Task: estimate the scalar-relativistic r2SCAN result for an isolated pair of neutral F and Ne atoms (lowest electronic state found, the interaction energy over the bare nuclei's repulsion) (remark: not checked against measurements).
Answer: screening function at an interatomic distance of 2.2 Å 2.01e-05 and screening function at an interatomic distance of 2.4 Å -2.73e-05

Q: What does scalar-relativistic r2SCAN give for an isolated neutral Ag–Sn atom pair (lowest electronic state found, the interaction energy over the bare nuclei's repulsion) (remark: not checked against measurements)?
A: The screening function at an interatomic distance of 0.35 Å is 0.0924, the screening function at an interatomic distance of 0.4 Å is 0.0730, the screening function at an interatomic distance of 0.45 Å is 0.0594, the screening function at an interatomic distance of 0.5 Å is 0.0492, the screening function at an interatomic distance of 0.6 Å is 0.0337 and the screening function at an interatomic distance of 0.7 Å is 0.0225.

Task: estimate the scalar-relativistic r2SCAN result for an isolated neutral Sc–Xe atom pair (lowest electronic state found, the interaction energy over the bare nuclei's repulsion) (remark: not checked against measurements).
Answer: screening function at an interatomic distance of 2 Å 0.000740, screening function at an interatomic distance of 2.2 Å 0.000413, screening function at an interatomic distance of 2.4 Å 0.000229, screening function at an interatomic distance of 2.6 Å 0.000130, screening function at an interatomic distance of 2.8 Å 7.76e-05 and screening function at an interatomic distance of 3 Å 4.86e-05

Q: What does scalar-relativistic r2SCAN give for an isolated pair of neutral Cu and Mo atoms (lowest electronic state found, the interaction energy over the bare nuclei's repulsion) (remark: not checked against measurements)?
A: The screening function at an interatomic distance of 0.3 Å is 0.134, the screening function at an interatomic distance of 0.35 Å is 0.105, the screening function at an interatomic distance of 0.4 Å is 0.0832, the screening function at an interatomic distance of 0.45 Å is 0.0667, the screening function at an interatomic distance of 0.5 Å is 0.0544 and the screening function at an interatomic distance of 0.6 Å is 0.0353.

Task: estimate the scalar-relativistic r2SCAN result for an isolated neutral C–Si atom pair (lowest electronic state found, the interaction energy over the bare nuclei's repulsion) (remark: not checked against measurements).
Answer: screening function at an interatomic distance of 0.07 Å 0.630, screening function at an interatomic distance of 0.1 Å 0.535, screening function at an interatomic distance of 0.125 Å 0.470, screening function at an interatomic distance of 0.15 Å 0.417, screening function at an interatomic distance of 0.2 Å 0.337 and screening function at an interatomic distance of 0.25 Å 0.278

Q: What does scalar-relativistic r2SCAN give for an isolated neutral Sn–Te atom pair (lowest electronic state found, the interaction energy over the bare nuclei's repulsion) (remark: not checked against measurements)?
A: The screening function at an interatomic distance of 1.4 Å is 0.00199, the screening function at an interatomic distance of 1.5 Å is 0.00140, the screening function at an interatomic distance of 1.6 Å is 0.000954, the screening function at an interatomic distance of 1.8 Å is 0.000364, the screening function at an interatomic distance of 2 Å is 2.38e-05 and the screening function at an interatomic distance of 2.2 Å is -0.000162.

Task: estimate the scalar-relativistic r2SCAN result for an isolated neutral Ne–Ru atom pair (lowest electronic state found, the interaction energy over the bare nuclei's repulsion) (remark: not checked against measurements).
Answer: screening function at an interatomic distance of 0.5 Å 0.0693, screening function at an interatomic distance of 0.6 Å 0.0452, screening function at an interatomic distance of 0.7 Å 0.0302, screening function at an interatomic distance of 0.8 Å 0.0211, screening function at an interatomic distance of 0.9 Å 0.0152 and screening function at an interatomic distance of 1 Å 0.0109

Q: What does scalar-relativistic r2SCAN give for an isolated neutral Cr–Br atom pair (lowest electronic state found, the interaction energy over the bare nuclei's repulsion) (remark: not checked against measurements)?
A: The screening function at an interatomic distance of 1.2 Å is 0.00474, the screening function at an interatomic distance of 1.3 Å is 0.00327, the screening function at an interatomic distance of 1.4 Å is 0.00219, the screening function at an interatomic distance of 1.5 Å is 0.00138, the screening function at an interatomic distance of 1.6 Å is 0.000780 and the screening function at an interatomic distance of 1.8 Å is -2.14e-07.

Task: estimate the scalar-relativistic r2SCAN result for an isolated neutral Ni–Cs atom pair (lowest electronic state found, the interaction energy over the bare nuclei's repulsion) (remark: not checked against measurements).
Answer: screening function at an interatomic distance of 2.2 Å -7.01e-05

Q: What does scalar-relativistic r2SCAN give for an isolated neutral Ne–Cs atom pair (lowest electronic state found, the interaction energy over the bare nuclei's repulsion) (remark: not checked against measurements)?
A: The screening function at an interatomic distance of 2 Å is 0.000706, the screening function at an interatomic distance of 2.2 Å is 0.000372, the screening function at an interatomic distance of 2.4 Å is 0.000190, the screening function at an interatomic distance of 2.6 Å is 9.54e-05, the screening function at an interatomic distance of 2.8 Å is 4.83e-05 and the screening function at an interatomic distance of 3 Å is 2.58e-05.

Q: What does scalar-relativistic r2SCAN give for an isolated neutral Br–Te atom pair (lowest electronic state found, the interaction energy over the bare nuclei's repulsion) (remark: not checked against measurements)?
A: The screening function at an interatomic distance of 0.7 Å is 0.0243, the screening function at an interatomic distance of 0.8 Å is 0.0169, the screening function at an interatomic distance of 0.9 Å is 0.0118, the screening function at an interatomic distance of 1 Å is 0.00838, the screening function at an interatomic distance of 1.1 Å is 0.00610 and the screening function at an interatomic distance of 1.2 Å is 0.00448.

Q: What does scalar-relativistic r2SCAN give for an isolated neutral Zn–Bi atom pair (lowest electronic state found, the interaction energy over the bare nuclei's repulsion) (remark: not checked against measurements; lacks spin-orbit coupling, which matters here)?
A: The screening function at an interatomic distance of 1.1 Å is 0.00404, the screening function at an interatomic distance of 1.2 Å is 0.00280, the screening function at an interatomic distance of 1.3 Å is 0.00194, the screening function at an interatomic distance of 1.4 Å is 0.00135, the screening function at an interatomic distance of 1.5 Å is 0.000941 and the screening function at an interatomic distance of 1.6 Å is 0.000651.

Q: What does scalar-relativistic r2SCAN give for an isolated neutral Na–Hf atom pair (lowest electronic state found, the interaction energy over the bare nuclei's repulsion) (remark: not checked against measurements; lacks spin-orbit coupling, which matters here)?
A: The screening function at an interatomic distance of 2.6 Å is 1.59e-05 and the screening function at an interatomic distance of 2.8 Å is -4.17e-05.

Q: What does scalar-relativistic r2SCAN give for an isolated pair of neutral P and Ar atoms (lowest electronic state found, the interaction energy over the bare nuclei's repulsion) (remark: not checked against measurements)?
A: The screening function at an interatomic distance of 0.15 Å is 0.373, the screening function at an interatomic distance of 0.2 Å is 0.287, the screening function at an interatomic distance of 0.25 Å is 0.226, the screening function at an interatomic distance of 0.3 Å is 0.185, the screening function at an interatomic distance of 0.35 Å is 0.157 and the screening function at an interatomic distance of 0.4 Å is 0.128.

Task: estimate the scalar-relativistic r2SCAN result for an isolated neutral Rb–Os atom pair (lowest electronic state found, the interaction energy over the bare nuclei's repulsion) (remark: not checked against measurements; lacks spin-orbit coupling, which matters here).
Answer: screening function at an interatomic distance of 1.1 Å 0.00390, screening function at an interatomic distance of 1.2 Å 0.00271, screening function at an interatomic distance of 1.3 Å 0.00188, screening function at an interatomic distance of 1.4 Å 0.00130, screening function at an interatomic distance of 1.5 Å 0.000890 and screening function at an interatomic distance of 1.6 Å 0.000591

Q: What does scalar-relativistic r2SCAN give for an isolated pair of neutral He and As atoms (lowest electronic state found, the interaction energy over the bare nuclei's repulsion) (remark: not checked against measurements)?
A: The screening function at an interatomic distance of 2.2 Å is 0.00129, the screening function at an interatomic distance of 2.4 Å is 0.000785, the screening function at an interatomic distance of 2.6 Å is 0.000470, the screening function at an interatomic distance of 2.8 Å is 0.000278 and the screening function at an interatomic distance of 3 Å is 0.000163.